r2SCAN+rVV10 predicts that the band of the bend of OH bonded to Mo (mixed with the Hf-O stretch of O bonded to Hf and Mo; one mode per cell) at the reacting site after the step O-MoO2Cl* + H2O → O-MoO2(OH)* + HCl (earlier: MoO2Cl2 binds at O-H and loses Cl as HCl) on hydroxylated (-111)-oriented monoclinic HfO2 surface with 2.3 × 10¹⁴ terminal and 2.3 × 10¹⁴ bridging OH per cm² (1.3 nm² supercell) (remark: not checked against measurements; the product may have lower forms) has an infrared intensity (per cell, field normal to the surface) of 120 km/mol.
DFT (PBEsol) predicts that the band of the Mo-Cl stretch of Cl bonded to Mo (one mode per cell) at the reacting site after the step O-MoCl3(OH)* + H2O → O-MoCl2(OH)2* + HCl (earlier: MoCl5 binds at O-H and loses Cl as HCl, then H2O replaces the grafted group's Cl with OH, releasing HCl) on SiO2(101) (α-cristobalite, 4.9 single silanols/nm²) (1.6 nm² supercell) (remark: not checked against measurements; the product may have lower forms) has an infrared intensity (per cell, field normal to the surface) of 22 km/mol.
r2SCAN+rVV10 gives the band of the umbrella of CH3 bonded to N (mixed with the antisymmetric deformation of CH3 bonded to Si; 2 modes per cell) at the reacting site after the step SiMe3(NMe2) → SiMe3* + NMe2* on pristine InAs(110) (1.6 nm² supercell) (remark: not checked against measurements; the product may have lower forms) an infrared intensity (per cell, field normal to the surface) of 5.5 km/mol.
DFT (PBEsol) predicts that the band of the bend of NH bonded to two Si (the lower in wavenumber of 2 such; one mode per cell) at the reacting site before the step N-H* + Hf(NMe2)4 → N-Hf(NMe2)3* + HNMe2 on amorphous Si3N4 with 4.3 NH2 and 4.3 NH per nm² (1.2 nm² cell) (remark: not checked against measurements; one small patch, and a learned potential made the glass; rough, from few k-points) has an infrared intensity (per cell, summed over both in-plane directions) of 130 km/mol.
r2SCAN+rVV10 predicts that the band of the O-H stretch of hydrogen-bonded OH bonded to two La (one mode per cell) at the reacting site before the step O-H* + HfCl4 → O-HfCl3* + HCl on hydroxylated hexagonal La2O3(0001) at a coverage of 10.0 OH per nm² (1.2 nm² supercell) (remark: not checked against measurements; one of several forms of this termination) has an infrared intensity (per cell, field normal to the surface) of 5.0 km/mol.
rev-vdW-DF2 gives the band of the C-C stretch of CH3 bonded to C (mixed with the rock of CH3 bonded to C; the higher in wavenumber of 2 such; one mode per cell) at the reacting site after the step AlMe2(OiPr) → AlMe(OiPr)* + Me* on bare (0001)-oriented Ru (1.0 nm² supercell) (remark: not checked against measurements; the product may have lower forms) an infrared intensity (per cell, field normal to the surface) of 0.0 km/mol.
DFT (PBEsol) gives the band of the Mo-O stretch of O bonded to Mo (one mode per cell) at the reacting site after the step MoO2Cl* → MoO2* + Cl* (earlier: MoO2Cl2 dissociates at its bond to Cl) on bare Ge(100), with buckled dimers (p(2×2)) (1.3 nm² cell) (remark: not checked against measurements; the product may have lower forms; rough, from few k-points) an infrared intensity (per cell, summed over both in-plane directions) of 960 km/mol.
r2SCAN+rVV10 predicts that the band of the rock of CH3 bonded to Si (mixed with the rock of CH3 bonded to Si and W; the lower in wavenumber of 2 such; one mode per cell) at the reacting site after the step SiMe3(NMe2) → SiMe3* + NMe2* on bare (110)-oriented W (1.1 nm² supercell) (remark: not checked against measurements; the product may have lower forms) has an infrared intensity (per cell, field normal to the surface) of 0.7 km/mol.
DFT (PBEsol) predicts that the band of the bend of OH bonded to two Zn (the lower in wavenumber of 2 such; one mode per cell) at the reacting site after the step O-H* + O-AlMe2* → (O)2AlMe* + CH4 (earlier: AlMe3 monomer binds at O-H and loses Me as CH4) on amorphous InGaZnO4 surface with 6.9 OH groups per nm² (1.2 nm² supercell) (remark: not checked against measurements; one small patch, and a learned potential made the glass; another conformer than in r2SCAN+rVV10; the product may have lower forms; rough, from few k-points) has an infrared intensity (per cell, summed over both in-plane directions) of 160 km/mol.
r2SCAN+rVV10 predicts that the band of the O-H stretch of weakly hydrogen-bonded OH bonded to two Al (the highest in wavenumber of 3 such; 2 modes per cell) at the reacting site after the step Ru(dmbd)(CO)3 → Ru(dmbd)(CO)2* + CO (dmbd = 2,3-dimethylbutadiene) on hydroxylated alpha-Al2O3 (0001) carrying 15.3 × 10¹⁴ bridging OH/cm² (1.4 nm² supercell) (remark: not checked against measurements; the product may have lower forms) has an infrared intensity (per cell, field normal to the surface) of 62 km/mol.
rev-vdW-DF2 predicts that the band of the skeletal bend at CH bonded to two C and Pt (mixed with the skeletal bend at C bonded to three C and Pt; one mode per cell) at the reacting site after the step Pt(MeCp)Me3 → C9H15Pt* + H* (Pt(MeCp)Me3 dissociates at a C-H bond of the ring's methyl) on Ir(111), with a quarter layer of O in fcc hollows (2×2) (1.0 nm² cell) (remark: not checked against measurements; the product may have lower forms) has an infrared intensity (per cell, field normal to the surface) of 3.8 km/mol.
r2SCAN+rVV10 predicts that the band of the umbrella of CH3 bonded to three Mo (one mode per cell) at the reacting site after the step AlMe3 → AlMe2* + Me* on bare (110)-oriented Mo (1.1 nm² supercell) (remark: not checked against measurements; the product may have lower forms) has an infrared intensity (per cell, field normal to the surface) of 12 km/mol.
r2SCAN+rVV10 predicts that the band of the As-H stretch of AsH2 bonded to Si (the higher in wavenumber of 2 such; one mode per cell) at the reacting site after the step AsH3(g) → AsH2* + H* (at the two atoms of one dimer (bare Si and bare C)) on clean Si(001)-2×1 (2.4 nm² cell) (remark: not checked against measurements; the product may have lower forms) has an infrared intensity (per cell, field normal to the surface) of 0.6 km/mol.
DFT (PBEsol) predicts that the band of the O-H stretch of OH bonded to three Rh (one mode per cell) at the reacting site after the step H2O → OH* + H* (H2O dissociates at a bond to H) on bare (111)-oriented Rh (1.0 nm² supercell) (remark: not checked against measurements; the product may have lower forms) has an infrared intensity (per cell, field normal to the surface) of 50 km/mol.